Calculated properties

Ag₂HgS₃SiTe(001) surface (space group No. 8) by r2SCAN+rVV10 (remark: may be polar) → surface energy σ 0.92 J/m^2
FeB-type CuLa(211) surface by DFT-r2SCAN → surface energy σ 0.99 J/m^2
intermetallic Zr₂MnFe₃(0001) surface (space group No. 166) by DFT-r2SCAN → surface energy σ 2.28 J/m^2
MnGe (manganese germanide) (space group No. 194), (202̄3) surface by DFT-r2SCAN → surface energy σ 1.26 J/m^2